Calculated properties

When L12 ScGa3 (Pm-3m) is calculated with DFT-r2SCAN (remark: not checked against measurements), the open-sheet share of the Fermi surface area is 77 % and the contribution of closed electron sheets to the total Fermi surface area is 23 %.

We ran DFT-r2SCAN on epsilon1-Cu$_3$Ge (axes labelled so that a is shorter than b) (remark: not checked against measurements) and found that its open-sheet share of the Fermi surface area is 82 % and its closed hole pockets, proportion of FS area is 18 %.

We ran DFT-r2SCAN on breithauptite (NiSb) (No. 194) (remark: not checked against measurements) and found that its open-sheet share of the Fermi surface area is 70 %, its closed hole pockets, proportion of FS area is 21 % and its contribution of closed electron sheets to the total Fermi surface area is 9 %.

When LiC6 (P6/mmm) is calculated with DFT-r2SCAN (remark: not checked against measurements), the open-sheet share of the Fermi surface area is 100 %.

When yuanjiangite (AuSn) is calculated with DFT-r2SCAN (remark: not checked against measurements), the open-sheet share of the Fermi surface area is 63 %, the closed hole pockets, proportion of FS area is 11 % and the contribution of closed electron sheets to the total Fermi surface area is 26 %.

We ran DFT-r2SCAN on orthorhombic Re$_3$B (No. 63) (remark: not checked against measurements; the lattice has imaginary phonons at 295 K in one or more functionals) and found that its open-sheet share of the Fermi surface area is 99 % and its contribution of closed electron sheets to the total Fermi surface area is 1 %.

When CrB-type NiB is calculated with DFT-r2SCAN (remark: not checked against measurements), the open-sheet share of the Fermi surface area is 100 %.

We ran DFT-r2SCAN on NiAs-type IrSn (P63/mmc) (remark: not checked against measurements) and found that its open-sheet share of the Fermi surface area is 89 % and its contribution of closed electron sheets to the total Fermi surface area is 11 %.

When tetragonal CaPt$_2$Ge$_2$ (No. 129) is calculated with DFT-r2SCAN (remark: not checked against measurements; the lattice has imaginary phonons at 295 K in one or more functionals), the open-sheet share of the Fermi surface area is 100 %.

When B2 PdBe (No. 221) is calculated with DFT-r2SCAN (remark: not checked against measurements; the lattice has imaginary phonons at 295 K in one or more functionals), the open-sheet share of the Fermi surface area is 67 % and the closed hole pockets, proportion of FS area is 33 %.

We ran DFT-r2SCAN on tetragonal ZrNi$_2$Al$_5$ (No. 139) (remark: not checked against measurements) and found that its open-sheet share of the Fermi surface area is 85 % and its closed hole pockets, proportion of FS area is 13 %.

We ran DFT-r2SCAN on tetragonal Cu$_2$Sb (No. 129) (remark: not checked against measurements) and found that its open-sheet share of the Fermi surface area is 80 %, its closed hole pockets, proportion of FS area is 18 % and its contribution of closed electron sheets to the total Fermi surface area is 2 %.

When orthorhombic Ni$_5$Al$_3$ (No. 65) (axes labelled so that a is shorter than b) is calculated with DFT-r2SCAN (remark: not checked against measurements), the open-sheet share of the Fermi surface area is 100 %.

When ε-Cu$_3$Sn (No. 59) (axes labelled so that a is shorter than b) is calculated with DFT-r2SCAN (remark: not checked against measurements), the open-sheet share of the Fermi surface area is 81 % and the closed hole pockets, proportion of FS area is 19 %.

When Ti2Rh (I4/mmm) is calculated with DFT-r2SCAN (remark: not checked against measurements), the open-sheet share of the Fermi surface area is 100 %.

When trigonal Pt$_2$Al$_3$ (No. 164) is calculated with DFT-r2SCAN (remark: not checked against measurements), the open-sheet share of the Fermi surface area is 83 % and the closed hole pockets, proportion of FS area is 17 %.